Calculated properties

cyclo[CH₂CHCHCHCHCH] adsorbed on Ru(0001) precovered with 5.9 Cl per nm², 1.02 nm² of surface per periodic cell / rev-vdW-DF2 / shortest C–Ru bond length between adsorbate and surface: 2.17 angstrom / largest C-C bond length inside the adsorbate: 1.50 angstrom
hydroxylated bixbyite In2O3(111), with 3.4 bridging OH per nm², O atom (in C5HF6O2; bonded to C, and to In of the surface; accepting an H bond from O; one of 2 alike) of reacted hexafluoroacetylacetone (enol) (split into C5HF6O2 (on In) and H (on O)), coverage 0.56 per nm² / PBEsol ΔSCF on r2SCAN+rVV10 geometries (remark: not checked against measurements; other products may be lower) / ΔEB(O 1s) vs. O bonded to C in gas-phase Hhfac: -2.58 eV
hexagonal La2O3 (P-3m1), Hf on La's site next to Zr on La's site, charge +1, spin 1/2, about Cs symmetry, nucleus: O with 1 Zr at 2.07 Å and 3 La at 2.40 to 2.44 Å, 2.07 Å from the atom with the most spin, mean of 2 alike / DD-PBE0 on HSE06 geometries (remark: this charge is never the stable one; the sign means little, as η is near 1) / ¹⁷O quadrupolar coupling constant CQ: -0.61 MHz
β-gallia, potassium substituting for gallium, Ga site, CN = 6 (O), d_avg = 2.00 Å, M = 0 μB (q = 0), 1 μB (q = -1) / HISS (remark: a lower electronic state was found; one charge is never the lowest (negative U); one vibration describes it poorly; the host also self-traps holes; from an extrapolated curve; such barriers missed their lab check, and real ones can be far lower) / Marcus hole-capture barrier, q = -1: 0.25 eV
a shorted capacitor of wurtzite GaN (0001) between SrO-ended SrNbO3(001) electrodes, 8 cation planes thick, cubic perovskite SrNbO3 strained to fit the film, abrupt single-domain model / RPBE on r2SCAN+rVV10 geometries (remark: not checked against measurements; an electrode reconstructed; carriers spilled into the film in r2SCAN+rVV10, so barriers and fields reflect a pinned band edge, not the interface) / out-of-plane E-field in the film (negative if depolarizing): -14.5 MV/cm
α-cristobalite SiO₂(101) surface with 4.9 single silanol groups per nm², C atom (in C6H18ClGaSbSi2; bonded to 3 H and Si; one of 6 alike) of the adsorbed product of the step O-GaCl2* + Sb(SiMe3)3 → O-GaCl(Sb(SiMe3)2)* + SiMe3Cl (earlier: GaCl3 monomer binds at O-H and loses Cl as HCl), adsorbate coverage of 0.61 per nm² / HSE06 ΔSCF on r2SCAN+rVV10 geometries (remark: its lab check passed, but had no case like this; the product may have lower forms; less sure, as electrons probably drifted into a level that the hole pulls down) / EB(C 1s) (adsorbate-free surface E_vac = 0, calibrated to one experimental line): 289.62 eV
non-crystalline In-Ga oxide of metal composition In:Ga = 1:2, O atom (neighbours Ga at 1.86 Å (which has 4 O), Ga at 1.87 Å (4 O), In at 2.29 Å (5 O)), pristine structure from quench run 5, 1 eV line broadening, absolute energy scale set by the measured peak of ZnO / r2SCAN with a full core hole (remark: such values missed their lab check; a learned potential made the glass) / photon energy at which the O K-edge absorption cross section first reaches 0.25 Mb: 531.98 eV / absorption-weighted mean photon energy ⟨E⟩ at the O K edge from 528 to 548 eV: 538.55 eV / O K-edge XAS peak position (1st of 3 peaks): 533.6 eV / energy of the 2nd of 3 peaks in the O K-edge XANES: 537.1 eV / O K-edge XANES peak position (peak 3 of 3): 540.0 eV
reaction 5/2 AlH3(N(CH3)3)(g) + 1/4 [CuCl]4(g) → CuAl2(s) + 1/2 AlHCl2(g) + 5/2 N(CH3)3(g) + 7/2 H2(g) / ωB97M(2) with measured sublimation enthalpies and rev-vdW-DF2's formation energy of the solid (remark: the same calculation in ωB97M-V missed its lab check) / heat of reaction at 298 K (ΔH): -0.73 eV
clean m-HfO₂(001), C atom (in C3H9Si; bonded to 3 H and Si; one of 3 alike) of reacted SiMe3(NHSiMe3) (split into C3H10NSi (on Hf) and C3H9Si (on O)), adsorbate coverage of 0.95 per nm² / r2SCAN+rVV10 (remark: the surface is metastable, as it has a lower form; other products may be lower) / shortest C-H bond distance: 1.09 angstrom / largest bond length d(C–H): 1.10 angstrom / bond distance R(C–Si): 1.86 angstrom / perpendicular height above the outermost heavy atom of the adsorbate-free substrate: 2.4 angstrom
aqueous cleavage of the Sn-O bond of Sn(OH)3-OIn(OH)2(H2O) (a cluster model of an oxide of In, Ga, Zn or Sn, such as IGZO or ITO) by F⁻, 3 additional explicit water molecules, 1 M etchant, pathway in which the metal first binds the incoming group / ωB97M-V/SMD//B3LYP-D4 (remark: this method missed its lab check; the metal has fewer neighbors than in many solids, so may react far more easily than its film; the metal may hold too few waters; ωB97M-V's barriers on metals are below measured ones; forms with a further bridge, which can be much lower, were left out) / Gibbs free energy barrier at 25 °C (largest rise from the reactants or any preceding minimum): 57.1 kJ mol⁻¹ / base-10 logarithm of the per-bond Eyring rate in s⁻¹ at 25 °C and an etchant concentration of 1 mol L⁻¹: 2.8
α-quartz germanium oxide (P3₁21, No. 152), magnesium substituting for germanium, spin moment 4 μB at q = +2, 3 μB at q = +1, metastable structure at q = +2 and +1 / r2SCAN (remark: the same atoms are lower as another defect; one charge would lose its carrier to a band; such barriers missed their lab check, and real ones can be far lower) / classical barrier to hole trapping by the defect in charge state +1, from configuration-coordinate curves: 0.43 eV
a-Al₂O₃-coated a-InGaZnO₄, Sn on Ga's site with added H (charge +2; 1.1 Å into the amorphous InGaZnO4 from the interface; nearest its centre are O at 0.9 Å, H at 1.2 Å and Sn at 1.2 Å) in a stack / PBEsol on HSE06 geometries (remark: atoms' shifts narrowly missed their lab check; one small model of the interface; includes a wider rearrangement of the stack) / defect-induced initial-state Ga 2p CLS of a single atom at 3.5 Å from the centre of the defect: -0.03 eV / defect-induced initial-state Ga 2p CLS of a single atom at 3.6 Å from the centre of the defect: 0.52 eV / defect-induced initial-state Ga 2p CLS of a single atom at 3.8 Å from the centre of the defect: 0.22 eV / defect-induced initial-state O 1s CLS of a single atom at 4.1 Å from the centre of the defect: 0.10 eV / defect-induced initial-state O 1s CLS of a single atom at 4.3 Å from the centre of the defect: 0.25 eV
carbon (C) (Fd3̄m, No. 227), substitutional boron impurity complexed with a substitutional sulfur impurity, charge 0, spin 1/2, about Cs symmetry, nucleus: S with 3 C at 1.70 to 1.76 Å and 1 B at 1.72 Å, part of the defect and with the most spin / HSE06 (remark: the sign means little, as η is near 1) / ³³S NQCC: 16.9 MHz / η: 0.96
entrance-channel complex of the gas-phase MoBr₄ + N₂H₄ → Mo(NH₂NH)Br₃ + HBr protolysis, 2S+1 = 3 / PW6B95-D3(BJ)//ωB97X-D3(BJ) (remark: not checked against measurements) / relative enthalpy at 298 K (vs. separated reactants): -107.0 kJ mol⁻¹
an extra Mo atom in organosilicate glass (SiCOH) with two methyl groups to three Si, charge +1, mean over cells / r2SCAN (remark: not checked against measurements; the glass is a bond-switching model; a lower path may be missing) / migration barrier over 10 Å from the lowest-energy site: 1.74 eV
ScAl (Pm3̄m, No. 221), sulfur trapped by the aluminum vacancy, S with 1 Al and 4 Sc neighbors / r2SCAN+rVV10 on rescaled r2SCAN geometries (remark: not checked against measurements) / vacancy trapping energy of interstitial sulfur neglecting zero-point energy (positive when trapping is favorable): 1.50 eV / S–vacancy binding energy (relative to interstitial S, positive for attraction, with r2SCAN ZPE correction): 1.51 eV
a shorted capacitor of polar (Pca21) Hf0.5Zr0.5O2 (001) between Si-ended CoSi2(001) electrodes, 8 cation planes thick, ordered alloy, fluorite-type CoSi2 strained to fit the film, abrupt single-domain model, polarization counted from cubic fluorite, with 1/2 O removed and 1/2 N added for each outermost cation at its top interface, polarized away from the top interface / LDA on r2SCAN+rVV10 geometries (remark: the same calculation in HSE06 missed its lab check; the electrode is strained by up to 5.1%) / electron barrier height for polarization directed away from the interface: 1.21 eV / electron injection barrier at the electrode to which the polarization points: 1.24 eV / hole Schottky barrier height with polarization pointing away from the interface: 2.75 eV / Φp (P pointing toward the interface): 2.72 eV
hexagonal MoSi₂(101̄1) surface reaction Si₃H₈(ad) + F(ad) → SiH₃SiH₂SiH₂(ad) + HF(ad) (Si termination) / optB88-vdW//rev-vdW-DF2 (remark: the same calculation in rev-vdW-DF2 missed its lab check; the surface itself rearranges) / reaction barrier referenced to the separately adsorbed reactants: 1.68 eV
TiAlN₂ (I4₁/amd, No. 141), phosphorus trapped by the aluminum vacancy, 3-fold N-coordinated P, single Ti-on-Al antisite, vacancy formation counted, reference PH₃ minus H₂ for P, pure Al for the removed atom / RPBE on rescaled r2SCAN geometries (remark: not checked against measurements) / solution energy without ZPE correction: 4.40 eV / ZPE-corrected solution energy (ZPE from r2SCAN): 4.24 eV
Ta atom occupying an Nb site in amorphous Ni₆₀Nb₄₀, mean across local environments, one per site / PBEsol on r2SCAN geometries (remark: not checked against measurements; a learned potential made the glass; only 2 sites gave a value) / substitution energy relative to bulk Ta and bulk Nb: -0.08 eV
insertion SiBr₄(g) + SiHCl(g) → SiHBrClSiBr₃(g) / ωB97X-D3(BJ) / entropy change from separated reactants to the transition state on the singlet potential energy surface at 298 K and 1 bar: -157.3 J/(mol K) / ZPE contribution to ΔH‡ relative to the separated reactants on the singlet surface: 4.6 kJ mol⁻¹
pristine gold (111) substrate, Ti atom (in Cl3Ti; bonded to 3 Cl, and to 3 Au of the surface) of the adsorbed product of the step TiCl4 → TiCl3* + Cl*, adsorbate coverage of 0.86 per nm² / RPBE ΔSCF on r2SCAN+rVV10 geometries (remark: its lab check passed, but had no case like this; the real surface's full reconstruction is left out; its calibration, in a metal, may not carry over; the product may have lower forms; less sure for a transition metal in a compound) / Ti 2p3/2 binding energy (referenced to the Fermi level, calibrated to one measured line): 455.50 eV
polar Pca2_1 ZrO₂(001) slab between the Ti faces of two TiN(111) electrodes shorted together, 8 cation planes thick, rock-salt TiN strained to fit the film, abrupt single-domain model, polarization counted from cubic fluorite, with 1/2 O added and 1/2 H added for each outermost cation at its top interface, polarized away from the top interface, planes counted from the interface that the polarization points away from / r2SCAN+rVV10 (remark: not checked against measurements) / layer-projected DOS at the Fermi energy, cation layer 7: 0.11 per eV per cation / layer-projected DOS at the Fermi energy, cation layer 8: 0.34 per eV per cation
non-crystalline In–Ga–Zn oxide with [In]:[Ga]:[Zn] = 1:1:4, O atom (bonded to 1 In, 1 Ga and 1 Zn; 2.79 Å from the defect) at interstitial H (charge -1; as a hydroxyl; nearest metals Ga at 2.5 Å, Zn at 2.6 Å, Zn at 2.6 Å, Zn at 2.9 Å and Ga at 2.9 Å) / HSE06 on r2SCAN geometries (remark: such values missed their lab check; a learned potential made the glass; it may ionize in a larger cell; metals trap two of the electrons, and in HSE06 such forms are almost never as stable as charge +1; the sign means little, as η is near 1) / ¹⁷O C_Q: 3.64 MHz
gas-phase acac-for-silyl exchange Pt(acac)2 + SiH₂Cl₂ → Pt(SiHCl₂)(acac) + Hacac, Hacac: acetylacetone (enol), acac: acetylacetonate / PBE0-D3(BJ)//ωB97X-D3(BJ) (remark: not checked against measurements) / enthalpy of the singlet transition state for step 1 of 2 relative to the separated reactants at 298 K: 94.2 kJ mol⁻¹
4H-carborundum, boron substituting for silicon complexed with vanadium substituting for silicon, 4H polytype, charge -1, spin 1/2, on the hexagonal site of Si and the quasi-cubic site of Si, about C1 symmetry, nucleus: Si with 4 C at 1.86 to 1.89 Å, 3.09 Å from the atom with the most spin / DD-PBE0 on HSE06 geometries (remark: the isotropic part lacks core polarization) / ²⁹Si a_iso: -33.1 MHz / A_dip(²⁹Si) (A∥ = A_iso + 2A_dip): -1.72 MHz
MFM capacitor at 0 V (ferroelectric: tetragonal P4mm PbZr₀.₅Ti₀.₅O₃ (001), both electrodes: Pd (001)), 17 cation planes, PbO-terminated, ordered alloy, fcc Pd strained to the film, single domain / r2SCAN+rVV10 (remark: not checked against measurements; an interface reacted) / out-of-plane E-field in the film (negative if depolarizing): 0.7 MV/cm
wolfram (W) (Pm3̄n, No. 223), A15, [110](001) shear, all other σij = 0 / r2SCAN (remark: not checked against measurements; the structure may change to another form before the highest stress; in r2SCAN an instability sets in before the peak) / γ_eng at τ_peak: 42 %
wurtzite GaN alloyed with Be and Sn at 8.33% and 8.33% of the cation sites, respectively, stress-free, one Ga₄₀Be₄Sn₄N₄₈ SQS, most favourable unconstrained ferroelectric reversal path identified in a cell of 48 f.u. / LDA (remark: not checked against measurements) / activation barrier for ferroelectric switching: 113.3 meV per formula unit
vanadium aluminium carbide (V₂AlC) (P6₃/mmc, No. 194), lithium substituting for vanadium / PBEsol on r2SCAN geometries (remark: not checked against measurements) / solution energy of Li relative to bulk Li and bulk V: 2.06 eV
amorphous-phase HfOF₂, reaction HfI2* + F* + HI(g) → HfI3* + HF(g) at a top Hf atom (originally bonded to 6 F), simulation cell with a 1.39 nm² cross-section parallel to the surface / HSE06-D3(BJ)//r2SCAN+rVV10 (remark: not checked against measurements; a state may be metastable; one site of one small amorphous model) / energy of reaction for ligand uptake: 0.24 eV
the first transition state in the aqueous cleavage of the Si-O bond of Si(CH3)(OH)2-OSiH3 (a cluster model of a low-k organosilicate) by H3PO4, 6 further explicit waters, etchant at 1 mol/L, associative path; at this point: Si-O forms and 2 H transfers / B3LYP-D4/C-PCM / silicon–oxygen separation along the bond to the leaving group: 1.867 angstrom / unsigned wavenumber of the imaginary mode: 593 cm⁻¹ / d(Si–O) of the forming bond: 1.871 angstrom / entering group–reaction centre–leaving group angle: 173 deg